Compound  Symmetry  Functional  Linear pressure coefficient of E_g [meV/GPa]  Calculated change in band gap per unit volumetric strain [eV]  Calculated volume deformation potential of the minimum direct band gap [eV]  Logarithmic volume derivative of the magnetic moment  Bulk modulus of elasticity [GPa]
rhombohedral FeTi₂(PO₄)₃  No. 167  r2SCAN+U  -0.3  0.05  -0.13  0.11  143